low-density amorphous InGaZnO4 (5.24 g/cm³), O atom (bonded to 2 In and 2 Ga; to 1 In and 2 Ga without the defect; 2.41 Å from the defect) at interstitial H (charge -1; as H on metal; nearest metals Ga at 1.6 Å, Ga at 1.8 Å, Ga at 2.6 Å, Zn at 2.7 Å and Zn at 3.4 Å) / DFT-r2SCAN (remark: not checked against measurements; a learned potential made the glass; usually not the lowest form at this charge; without the cell's charged background, about 0.2 eV higher per unit of positive charge; with the core hole its sign may differ) / ΔEB(O 1s, initial state) with respect to the pristine-film O average: 0.30 eV / initial-state O 1s core-level shift (CLS) from the same atom's binding energy in the pristine structure: -0.37 eV
clean Ru(0001), reaction Ru(EtCp)2 → C14H17Ru* + H* (by C-H scission; Ru(EtCp)2 = bis(ethylcyclopentadienyl)ruthenium) at a full inhibitor layer of trimethylamine (bound by NMe3 → C3H8N* + ½ H2; 3.2 per nm²), supercell area of 1.57 nm² / rev-vdW-DF2//r2SCAN+rVV10 (remark: not checked against measurements; an unconfirmed saddle) / ΔE‡ relative to the separated reactants: 0.67 eV / surface reaction barrier starting from the adsorbed state: 1.35 eV / TS energy on the inhibited surface relative to that on the uninhibited surface, each at its best site: 2.50 eV
substitutional N at the O site in a-InGaZnO with In:Ga:Zn = 1:1:2, original local environment of the O site: 2 Zn at 1.98 and 2.13 Å, 2 In at 2.11 and 2.21 Å / DFT-HSE06 (remark: a learned potential made the glass; not checked against measurements, and a related check on crystals missed; one site in one model) / incorporation energy of ½N2 into the O vacancy (initial charge 0, final charge -1, Fermi energy at the CBM, negative if exothermic): 0.19 eV / incorporation energy of ½N2 into the O vacancy (initial charge +2, final charge -1, Fermi energy at the CBM, negative if exothermic): -0.57 eV
Mo3B2 (No. 127), single-crystalline, (111) top surface, I ∥ [10-1], specularity parameter p = 0 at all surfaces / r2SCAN + a Boltzmann size-effect model (remark: not checked against measurements; its bulk resistivity comes from a calculation that missed its lab check) / resistivity of a 5 nm wide square wire at 295 K: 37.1 μΩ cm / resistivity of a 10 nm wide square wire at 295 K: 28.7 μΩ cm / resistivity of a 20 nm wide square wire at 295 K: 24.5 μΩ cm